DFT results

Formula; Symmetry; Case; Functional; Remark; Result; experiment
Co5NiPd; Cm, no. 8; -; MACE-MPA-0 (machine-learned potential); -; wavenumber of the lowest-lying optical phonon at the Brillouin zone centre (negative if imaginary) 116.0 cm^-1; -
CaSrZr2O6; P4/mmm; -; MACE-MPA-0 (machine-learned potential); -; wavenumber of the lowest-lying optical phonon at the Brillouin zone centre (negative if imaginary) -144.2 cm^-1; -
Ba2NbO6Ti; P4/mmm, no. 123; -; DFT-PBEsol; -; wavenumber of the lowest-lying optical phonon at the Brillouin zone centre (negative if imaginary) 98.22 cm^-1; -
HfO8Si2Sn; Cmmm, no. 65; -; DFT-r2SCAN; -; wavenumber of the lowest-lying optical phonon at the Brillouin zone centre (negative if imaginary) 91.45 cm^-1; -
Cd2CuGaSe4; Cm, no. 8; -; MACE-MPA-0 (machine-learned potential); -; wavenumber of the lowest-lying optical phonon at the Brillouin zone centre (negative if imaginary) 35.69 cm^-1; -
MoNSb; P4/nmm, no. 129; -; MACE-MPA-0 (machine-learned potential); -; wavenumber of the lowest-lying optical phonon at the Brillouin zone centre (negative if imaginary) -149.5 cm^-1; -
ordered Ga0.2Al0.8P0.2As0.8; R3m, no. 160; +2% (0001) biaxial strain; DFT-PBE; -; wavenumber of the lowest-lying optical phonon at the Brillouin zone centre (negative if imaginary) 50.15 cm^-1; -
half-Heusler CoSbTi; -; -; DFT-r2SCAN; -; wavenumber of the lowest-lying optical phonon at the Brillouin zone centre (negative if imaginary) 237.0 cm^-1; -
PdPtSi; P-62m, no. 189; -; DFT-PBE; -; wavenumber of the lowest-lying optical phonon at the Brillouin zone centre (negative if imaginary) 47.55 cm^-1; -
La2P2TeZn; P-6m2, no. 187; +1.5% (0001) biaxial strain; DFT-PBE; -; wavenumber of the lowest-lying optical phonon at the Brillouin zone centre (negative if imaginary) 33.59 cm^-1; -
beta-quartz GeO2; -; -; MACE-MPA-0 (machine-learned potential); -; wavenumber of the lowest-lying optical phonon at the Brillouin zone centre (negative if imaginary) -87.45 cm^-1; -
GeO3Si; Amm2, no. 38; -; SevenNet-0 (machine-learned potential); -; wavenumber of the lowest-lying optical phonon at the Brillouin zone centre (negative if imaginary) -94.82 cm^-1; -
ordered In0.5Al0.5Sb; R3m, no. 160; -; MACE-MPA-0 (machine-learned potential); -; wavenumber of the lowest-lying optical phonon at the Brillouin zone centre (negative if imaginary) 40.49 cm^-1; -
Al3AsP2; P3m1, no. 156; -; DFT-r2SCAN; -; "wavenumber of the lowest-lying optical phonon at the Brillouin zone centre (negative if imaginary) 83.88 cm^-1; relative permittivity εr (electronic contribution, averaged over directions) 7.602; mean long-wavelength refractive index 2.757; birefringence Δn (ne − no) 0.001"; -
AgCuS; Cmcm, no. 63; +3% (001) biaxial strain; DFT-PBE; -; wavenumber of the lowest-lying optical phonon at the Brillouin zone centre (negative if imaginary) 40.84 cm^-1; -
Ag2Na; Fd-3m, no. 227; -; DFT-r2SCAN; -; wavenumber of the lowest-lying optical phonon at the Brillouin zone centre (negative if imaginary) 59.18 cm^-1; -
CSi; P-6m2, no. 187; -; DFT-PBE; -; "wavenumber of the lowest-lying optical phonon at the Brillouin zone centre (negative if imaginary) 172.6 cm^-1; relative permittivity εr (electronic contribution, averaged over directions) 8.644"; CSi (phase not stated): electronic permittivity 6.7 (table mostly at 300 K)
GaN; Fmm2; -; rev-vdW-DF2; doubtful; wavenumber of the lowest-lying optical phonon at the Brillouin zone centre (negative if imaginary) 27.62 cm^-1; -
Li2O6PbW; P4/m, no. 83; -; PET-MAD-S 1.6 (machine-learned potential); -; wavenumber of the lowest-lying optical phonon at the Brillouin zone centre (negative if imaginary) -285.3 cm^-1; -
N5Sc4Y; R-3m, no. 166; -; SevenNet-0 (machine-learned potential); -; wavenumber of the lowest-lying optical phonon at the Brillouin zone centre (negative if imaginary) 100.3 cm^-1; -
O4TeTi; Cmmm, no. 65; -; SevenNet-l3i5 (machine-learned potential); -; wavenumber of the lowest-lying optical phonon at the Brillouin zone centre (negative if imaginary) -314.3 cm^-1; -
Al3Ga3NP5; Pmm2, no. 25; -; GFN1-xTB (tight binding); -; wavenumber of the lowest-lying optical phonon at the Brillouin zone centre (negative if imaginary) 62.87 cm^-1; -
ordered Mg0.5Zn0.5Se0.5Te0.5; Pmm2, no. 25; -; DFT-r2SCAN; -; wavenumber of the lowest-lying optical phonon at the Brillouin zone centre (negative if imaginary) 62.79 cm^-1; -
cubic Br3CsSn; Pm-3m, no. 221; -1% uniaxial strain parallel to [110]; PET-OMat-S (machine-learned potential); -; wavenumber of the lowest-lying optical phonon at the Brillouin zone centre (negative if imaginary) 13.44 cm^-1; -